DFT results

When the reaction Hf* + 4 Cl* + 2 Hhfac(g) → Hf vacancy + HfCl2(hfac)2(g) + 2 HCl(g) at a top Hf atom (originally bonded to 4 O and 3 Cl) on chlorinated monoclinic HfO2(-111), with 9.2 Cl per nm² (1.31 nm² cell) is calculated with RPBE//r²SCAN+rVV10 (remark: r2SCAN+rVV10 missed its lab check on which materials etch; includes the strain of a crowded layer; may include a rearrangement of the surface), the energy change of the overall reaction per etched atom is -2.46 eV.
We ran rev-vdW-DF2//r²SCAN+rVV10 on the reaction Al* + 3 F* + Sn(acac)2(g) → Al vacancy + AlF2(acac)(g) + SnF(acac)(g) at a top Al atom (originally bonded to 5 F) on amorphous form of AlF$_{3}$ (cell area 1.39 nm²) (remark: r2SCAN+rVV10 missed its lab check on which materials etch; one site of one small amorphous model) and found that its energy change of the overall reaction per etched atom is 2.39 eV.
We ran RPBE//r²SCAN+rVV10 on the reaction Al* + 3 F* + 2 HCOOH(g) → Al vacancy + AlF(HCOO)2(g) + 2 HF(g) at a top Al atom (originally bonded to 3 F and 3 O) on fluorinated α-Al2O3(0001), with 10.2 F per nm² (in a rebuilt form of the surface, 1.37 nm² cell) (remark: r2SCAN+rVV10 missed its lab check on which materials etch; the starting site has a lower form; the surface has many rebuilt forms, and lower ones may exist) and found that its energy change of the overall reaction per etched atom is 2.95 eV.
We ran HSE06-D3(BJ)//r²SCAN+rVV10 on the reaction Hf* + 4 F* + 4 Sn(acac)2(g) → Hf vacancy + Hf(acac)4(g) + 4 SnF(acac)(g) at a top Hf atom (originally bonded to 6 F) on HfF$_{4}$ surface with (100) orientation (cell area 1.52 nm²) (remark: r2SCAN+rVV10 missed its lab check on which materials etch) and found that its energy change of the overall reaction per etched atom is 2.37 eV.
When the reaction Ga* + 3 F* + SiCl4(g) → Ga vacancy + GaF2Cl(g) + SiFCl3(g) at a top Ga atom (originally bonded to 5 F) on amorphous GaF3 (1.39 nm² cell) is calculated with HSE06-D3(BJ)//r²SCAN+rVV10 (remark: r2SCAN+rVV10 missed its lab check on which materials etch; one site of one small amorphous model), the energy change of the overall reaction per etched atom is 1.87 eV.
We ran r²SCAN+rVV10 on the reaction Zr* + 4 F* + Hacac(g) → Zr vacancy + ZrF3(acac)(g) + HF(g) at a top Zr atom (originally bonded to 6 F) on amorphous form of ZrF$_{4}$ (cell area 1.39 nm²) (remark: this method missed its lab check on which materials etch; one site of one small amorphous model) and found that its energy change of the overall reaction per etched atom is 2.74 eV.
When the etch reaction LaF3(s) + Hhfac(g) → LaF2(hfac)(g) + HF(g) of bulk LaF3 (P-3c1) is calculated with HSE06-D3(BJ)//r²SCAN+rVV10 (remark: only r2SCAN+rVV10 has a lab check's verdict), the energy change of the overall reaction per etched atom is 3.83 eV.